DFT results

Calculations on substitutional Sn on the Ga site (Sn(Ga)) (next to 8 Ga and 4 Mg) in MgGa₆Al (P4/mmm, #123) (4.17% Sn substitution) with LDA yield a density of states within about 0.4 eV of the Fermi level of 0.373 states/eV per atom.

Calculations on a neutral vacant Se site (Va(Se)) (next to 2 Ga) in In₄Ga₃AlSe₈ (P4̄2m, #111) (32-site supercell) with GGA-PBEsol yield a density of states within about 0.4 eV of the Fermi level of 0.144 states/eV per atom.